[r2SCAN] GaAs [F-43m, no. 216], (111) cleavage, cut between atomic planes 2.46 Å apart, with Ga outermost on one side and As on the other: unrelaxed separation energy at an opening displacement of 1.4 Å = 1.913 J m⁻², unrelaxed separation energy at an opening displacement of 1.9 Å = 2.324 J m⁻², unrelaxed separation energy at an opening displacement of 2.6 Å = 2.577 J m⁻², unrelaxed separation energy at an opening displacement of 3.6 Å = 2.664 J m⁻²
[r2SCAN+rVV10] α-cristobalite SiO2(101) with 4.9 single silanols per nm², reaction O-Ta(NMe2)4* + NH2 → O-Ta(NMe2)3(NMeCH2)* + NH3 (hydrogen abstraction by a radical; following O-H* + Ta(NMe2)5 → O-Ta(NMe2)4* + HNMe2; the grafted Ta is bonded to one O of the surface), 1.63 nm² cell: vacuum-referenced highest occupied level of the unreacted slab = -5.06 eV, energy of the slab's lowest unoccupied state relative to the vacuum level before reaction = -1.26 eV, μz(TS) − μz(initial surface) per cell with z pointing out of the surface = -0.15 e Å
[r2SCAN] Ga-Zn-O in the amorphous phase (Ga:Zn at. ratio 1:2), O atom (bonded to 4 Zn; 3.28 Å from the defect) at an O vacancy holding one H (charge -1; as H on metal; the missing O was bonded to 1 Ga and 2 Zn; nearest metals Zn at 1.5 Å, Ga at 1.6 Å, Zn at 1.9 Å, Ga at 3.2 Å and Zn at 3.2 Å) (remark: not checked against measurements; a learned potential made the glass; metals trap two of the electrons, and in HSE06 such forms are almost never as stable as charge +1; without the cell's charged background, about 0.2 eV higher per unit of positive charge; with the core hole its sign may differ): initial-state O 1s binding energy relative to the average for oxygen in the defect-free film = -0.27 eV, initial-state O 1s core-level binding energy shift relative to the same atom in the defect-free structure = -0.34 eV
[HISS] 4H-SiC [P63mc], Si on C's site next to interstitial F, on the hexagonal site of C, net spin 1 μB at charge 0 and 0 μB at charge -1 (remark: one charge is never the lowest (negative U); such values missed their lab check): full width at half maximum of the emission band at 0 K for electron capture at charge 0 = 0.48 eV, emission FWHM at 0 K for hole capture in charge state -1 = 0.41 eV
[rev-vdW-DF2] fragmentation of adsorbed SiHCl3 into adsorbed SiCl3 and one hydrogen adatom on the Si-terminated (111) face of C54 TiSi2 precovered with bromine at an areal density of 8.8 atoms/nm², 1.36 nm² cell (remark: the layer has a lower arrangement that the search missed; the surface itself rearranges; the search may have missed a lower arrangement of the layer; may include a further rebuilding of the surface; the layer is metastable): Si–H distance in the transition state, breaking bond = 2.60 Å, transition-state imaginary-mode wavenumber with immobile slab atoms, sign dropped = 614 cm^-1, transition-state net Bader charge of the adsorbate = -0.67 e, zero-point energy correction to the forward activation energy = -0.10 eV
[r2SCAN ΔSCF on r2SCAN+rVV10 geometries] bare (0001) face of beta-Si3N4, Si atom (in C5H16NSi2; bonded to N and 3 C) of reacted SiMe3(NHSiMe3) (split into C5H16NSi2 (on N and Si) and CH3 (on Si)), coverage 0.67 per nm² (remark: its lab check passed, but had no case like this; the surface is metastable, as it has a lower form; other products may be lower): binding energy Eb of the silicon 2p3/2 level with respect to the vacuum level of the surface without adsorbates (calibrated to one measured line) = 107.06 eV, XPS chemical shift of Si 2p3/2 from the substrate component = 0.25 eV, initial-state Si 2p3/2 chemical shift referenced to the substrate signal = -0.08 eV, Si 2p3/2 XPS shift due to final-state effects, measured from the substrate's own peak = 0.33 eV
[binary-encounter-Bethe (BEB) theory on Hartree-Fock orbitals with an ωB97M-V threshold] gaseous IrI(CO)2, name: dicarbonyliodoiridium (remark: not checked against measurements): σ_ion (total, electron impact, 10 eV) = 0.188 Å², σ_ion (total, electron impact, 12 eV) = 1.22 Å²
[r2SCAN] Ti at the fcc Al Σ5 (310)[001] symmetric tilt GB, substituting for Al 4.3 Å from the boundary plane, one solute atom per 1.01 nm² (remark: this method missed its lab check; may depend on the cell's size): E_seg vs. substitutional solute in bulk Al (E_seg < 0: segregation favored) = -0.12 eV
[HSE06] H-decorated V_O near the interface between Al2SiO5 and GaN(0001), 1.1 Å into the amorphous Al2SiO5 from interface 2, the N face, (000-1), of GaN against Al2SiO5 (remark: one site in one model; the passivant doesn't stay bonded at the defect; its depth differs with its charge): total spin moment in charge state +3 = 0.00 Bohr magnetons, shortest bond length of the H atom, to N, charge state +3 = 1.016 Å, IAO-based partial atomic charge on H at total charge +3 = 0.30 e
[r2SCAN+rVV10] free-standing (111) slab of polar orthorhombic (Pca21) HfO2 with 5 cation layers, polar axis c, with 1 × (O²⁻ added on the positive face and O²⁻ taken off on the negative face) per 45 Å² cell (remark: not checked against measurements): vacuum level step across the film (positive-polarization side minus negative-polarization side) = 0.42 eV, IP − IP_bare (each from the bulk valence band edge and averaged over both faces) = -1.22 eV
[r2SCAN] sinoite (Si2N2O), complex formed by a phosphorus-on-silicon substitution and a phosphorus-on-silicon substitution, in its lowest form at each charge (remark: the pair may not be bound; not checked against measurements): lowest of the three principal elastic dipole components, charge +2, Fermi level pinned to the VBM (positive = lattice dilation) = -16.6 eV, intermediate principal double-force moment of the defect (elastic dipole, positive = expansive), charge +2, Fermi level at the top of the valence band = -14.3 eV, most positive principal value of the elastic dipole tensor for charge state +2, Fermi level pinned at the VBM (positive for an expansive defect) = -11.1 eV
[LAK on r2SCAN geometries] amorphous In-Ga-Zn oxide (In:Ga:Zn = 2:1:1), In atom (bonded to 5 O; 3.96 Å from the defect) at an O vacancy holding one H (charge -1; as H on metal; the missing O was bonded to 1 In, 1 Ga and 1 Zn; nearest metals Ga at 1.5 Å, In at 1.9 Å, Zn at 2.4 Å, Ga at 3.4 Å and Ga at 3.6 Å) (remark: such values missed their lab check, which had only other elements; a learned potential made the glass; it may ionize in a larger cell; metals trap two of the electrons, and in HSE06 such forms are almost never as stable as charge +1): nuclear quadrupole interaction constant C_Q(¹¹⁵In) = 121 MHz
[PBEsol + harmonic transition-state theory on rescaled r2SCAN geometries and vibrations] RuO2 [P42/mnm, no. 136], Cl_i migration, at rest Cl takes a site of O and pushes that atom out, in the fastest direction, along [001], under 1 bar of Cl2, as if the solution stayed dilute and no compound formed (remark: not checked against measurements; run without spin, though r2SCAN would give the crystal moments; one saddle of the network is mostly a move of host atoms, with an assumed prefactor; an unconverged hop may be higher; reaching this path from the most stable site may cost more): log₁₀[Φ/(atoms m⁻¹ s⁻¹)] at 100 °C = -58.6, log₁₀[Φ/(atoms m⁻¹ s⁻¹)] at 400 °C = -24.8, log₁₀[Φ/(atoms m⁻¹ s⁻¹)] at 800 °C = -9.0
[HSE06 on r2SCAN geometries] an extra Ni atom in amorphous TiSi2O6, mean over cells' lowest sites (remark: not checked against measurements; a learned potential made the glass; charge or spin leaves the guest in some cells; an electronic state is unsure; inside a band): (3+/2+) triple donor level above the valence band = -0.18 eV
[r2SCAN+rVV10] Janus monolayer of SnS-type PbSnTe2 with the SnTe half above and the PbTe half below, uniform polarization reversal at fixed lattice (remark: not checked against measurements): activation barrier for polarization switching = 3.17 meV per 4-atom cell
[PBEsol ΔSCF on r2SCAN+rVV10 geometries] clean (10-10) surface of AlN, C atom (in C6H14N; bonded to H, N and 2 C; one of 2 alike) of the adsorbed product of the step SiH3(NiPr2) → SiH3* + NiPr2*, coverage 1.08 per nm² (remark: not checked against measurements; the product may have lower forms): core-level C 1s binding-energy shift (relative to C bonded to H, N and 2 C in gaseous SiH3(NiPr2)) = -0.72 eV
[r2SCAN ΔSCF on r2SCAN+rVV10 geometries] hydroxylated wurtzite ZnO(10-10), with 3.0 terminal OH, 3.0 bridging OH and 3.0 H2O per nm² of surface, Hf atom (in C6H18HfN3; bonded to 3 N, and to 2 O of the surface) of the adsorbed product of the step O-H* + Hf(NMe2)4 → O-Hf(NMe2)3* + HNMe2, coverage 0.75 per nm² (remark: its lab check passed, but had no case like this; its calibration, in a metal, may not carry over; the product may have lower forms; less sure for a transition metal in a compound): binding energy Eb of the hafnium 4f7/2 level with respect to the vacuum level of the surface without adsorbates (calibrated to one measured line) = 19.91 eV
[CCSD(T)//ωB97X-D3(BJ)] dissociation of an isolated C6F6 molecule into C6F5 and F⁻ upon capture of a free electron, parent molecule: hexafluorobenzene (remark: not checked against measurements): thermodynamic energy threshold E_thr at 0 K = 1.86 eV
[r2SCAN] cubic BN, nitrogen self-interstitial, charge 0, D2 but nearly D2d symmetry, local vibrational mode: the 2nd highest of 2 (remark: may lie within the host's longitudinal optical band): wave number within the harmonic approximation = 1372 cm^-1, harmonic frequency ω with nitrogen-15 substituted for the defect's nitrogen-14 atom = 1353 cm^-1
[r2SCAN molecular dynamics] MoS2, S primary knock-on atom (PKA), 2H polytype, bonded to 3 Mo, 150-atom cell at 0 K, at r2SCAN+rVV10's lattice, kicked about 3° off [0001], 47° from pointing at a bonded neighbour, on a line that passes 0.2 Å from the S atom 3.1 Å ahead (remark: not checked against measurements): stored energy of the relaxed damage for a recoil energy of 32.6 eV = 6.79 eV, stored energy of the relaxed damage for a recoil energy of 35.7 eV = 5.98 eV
[r2SCAN+rVV10//rev-vdW-DF2] RhF6(ads) on CH3-precovered Rh(111) with a CH3 areal density of 6.0 × 10^14 cm⁻², 1.01 nm² cell (remark: the same calculation in rev-vdW-DF2 missed its lab check on clean surfaces; the energy of spin polarization is rev-vdW-DF2's; the search may have missed a lower arrangement of the layer; the slab's lower magnetic state isn't used): binding energy to the surface (negative if bound) = -5.62 eV, change in adsorption energy relative to the clean surface (positive = weaker binding) = -0.90 eV
[r2SCAN] interstitial H near the interface of Al2O3 on cation-terminated In0.5Ga0.5As(001), 4.4 Å into the amorphous Al2O3 from interface 1, the upper cation-terminated (001) face of In0.5Ga0.5As against Al2O3, bonded to 1 O at charge +1, bonded to 1 Al at charge -1 (remark: one site in one model; not converged with the cell's size; its depth differs with its charge; the same calculation in HSE06 missed its lab check): disproportionation energy U_eff for 2 D^q → D^(q+1) + D^(q−1), q = 0 = -4.29 eV
[optB88-vdW//rev-vdW-DF2] dissociation of adsorbed MoO2Br2 into adsorbed MoO2Br and Br on the O-covered, Si-terminated Mo3Si(110) surface (11.8 O nm⁻²), 1.35 nm² cell (remark: the same calculation in rev-vdW-DF2 missed its lab check on clean surfaces' barriers; the layer has a lower arrangement that the search missed; the saddle has no imaginary mode on a rigid slab; the surface itself rearranges; the layer rearranges into a higher form than its reference, and a lower one may exist): change in transition-state energy from the clean surface, with both energies relative to the gas = 0.85 eV
[CCSD(T)//ωB97X-D3(BJ)] the gas-phase dissociative electron attachment e⁻ + HfCl3(NCO) → HfCl2(NCO) + Cl⁻ (remark: not checked against measurements): thermodynamic energy threshold E_thr at 0 K = 1.72 eV
[HSE06 (relaxed in HSE06) + transition-state theory with r2SCAN prefactors] hydrogen-occupied oxygen vacancy (one H) in a-In-W-Zn-O, metal atomic ratio In:W:Zn = 3:1:2, mean over sites (remark: a learned potential made the glass; not checked against measurements): log10 of the hop rate (s⁻¹) for the lowest-barrier jump of metal-bound H to form a hydroxyl, charge state +1, 100 °C = -0.3, log10 of the hop rate (s⁻¹) for the lowest-barrier jump of metal-bound H to form a hydroxyl, charge state +1, 250 °C = 3.5, log10 of the hop rate (s⁻¹) for the lowest-barrier jump of metal-bound H to form a hydroxyl, charge state +1, 400 °C = 5.6
[r2SCAN] interstitial C at the coincidence interface of Si-terminated CoSi2(111) with N-terminated WC-type TaN(0001), one solute atom per 0.86 nm², matched at 7:12 surface cells, rotated by 10.9°, TaN strained by -2.2% and -2.2% (remark: not checked against measurements; an idealized interface, with no sites tried inside the TaN; it's nearly two separate defects in one place; a lower structure may exist; the clean interface may be only metastable; a lower, rearranged form isn't counted; the conductor would break within itself first; the fracture surfaces are metastable): free-surface segregation energy from its most stable form, which pushes one Co off its site into an interstice, in bulk CoSi2 (negative if bound) (solute on the TaN fracture surface) = -1.67 eV
[LC-ωPBE-D3(BJ)/SMD//B3LYP-D4] NH3-assisted hydrolysis of the Si–Ge bond in the SiGe cluster model SiH(GeH3)(OH)-GeH3 in aqueous solution, 3 further explicit waters, etchant at 1 mol/L, associative path (remark: this method missed its lab check): ΔG of the reactant complex vs. separated reactants (25 °C) = 15.0 kJ mol⁻¹, Gibbs free energy difference ΔG at 25 °C of transition state 1 (Si-O formation accompanied by H transfer) with respect to the sum of the isolated reactants = 51.5 kJ mol⁻¹, free-energy difference at 25 °C (first intermediate, an adduct, minus separated reactants) = 48.7 kJ mol⁻¹, relative free energy of the bond-cleaved second intermediate bearing a new group on its center (25 °C, sum of isolated reactants set to zero) = 27.9 kJ mol⁻¹, Gibbs free energy of TS3 (H transfer) relative to the separated reactants at 25 °C = 35.5 kJ mol⁻¹, Gibbs free energy of the product complex relative to the separated reactants at 25 °C = -62.5 kJ mol⁻¹
[PBEsol] Mo [Im-3m, no. 229], ordered substitutional alloy with Bi occupying 1/16 of the Mo sites, neutral Mo15Bi cell of symmetry Pm-3m, in tension along [100], other stresses relaxed (remark: not checked against measurements; earlier instabilities weren't tested): ideal tensile strength (first maximum of the true stress) = 20.9 GPa, engineering strain at the peak of the tensile stress–strain curve = 12.5 %, Δσ_ideal/σ_ideal(pure host) = -30.7 %
[rev-vdW-DF2//r2SCAN+rVV10] bulk CuCl2 crystal [C2/m], etch reaction CuCl2(s) + 2 CH3SH(g) → Cu(SCH3)2(g) + 2 HCl(g) (remark: only r2SCAN+rVV10 has a lab check's verdict): overall reaction energy, normalized per atom removed = 1.47 eV
[PBEsol on r2SCAN+rVV10 geometries] a shorted capacitor of polar (Pca21) HfO2 (001) between Ti-ended TiN(111) electrodes, 8 cation planes thick, rock-salt TiN strained to fit the film, abrupt single-domain model, polarization counted from cubic fluorite, with 1/2 O removed and 1/2 F added for each outermost cation at its top interface, polarized toward the top interface (remark: the same calculation in HSE06 missed its lab check): electron Schottky barrier height with polarization pointing away from the interface = 0.90 eV, electron barrier height for polarization directed toward the interface = 0.86 eV, hole injection barrier at the electrode from which the polarization points away = 3.47 eV, hole SBH at the interface on the head side of the polarization vector = 3.52 eV
[LAK on r2SCAN geometries] amorphous InGaZnO_x (In/Ga/Zn molar ratio 5/1/6), Zn atom (bonded to 4 O at 1.88 to 2.06 Å), defect-free, quenched sample 5 (remark: such values missed their lab check; a learned potential made the glass): nuclear quadrupole coupling constant C_Q of ⁶⁷Zn = -25.9 MHz
[r2SCAN on r2SCAN+rVV10 geometries] amorphous ZrSiO4, one H2O molecule, at one cell's bottleneck, in a ring of 4 Zr, 3 Si and 7 O atoms, centred 1.6 Å from the nearest atom of the undisturbed glass, closest contact H to O 1.71 Å (remark: not checked against measurements; a learned potential made the glass; for the intact gas, which may also react with the glass): activation energy of permeability (peak of the lowest-barrier path across the glass, gas-phase reference) = 0.74 eV, ETS − E_min for diffusion (TS: highest point of the easiest path through the glass, min: lowest-energy site) = 1.82 eV